First-principles data

compound; system; theory; remark; infrared intensity I⊥ (per cell, field perpendicular to the surface plane) [km/mol]
amorphous SiO2 with a surface OH density of 4.1 nm⁻²; "band of the O-H stretch of hydrogen-bonded OH bonded to Si (the highest in wavenumber of 3 such; one mode per cell) at the reacting site before the step O-H* + (O)2Hf(NEtMe)2* → (O)3Hf(NEtMe)* + HNEtMe (earlier: Hf(NEtMe)4 binds at O-H and loses NEtMe as HNEtMe, then the grafted group loses NEtMe as HNEtMe to another O-H), cell area 1.5 nm²"; r²SCAN+rVV10; "not checked against measurements; one small patch, and a learned potential made the glass"; 3.7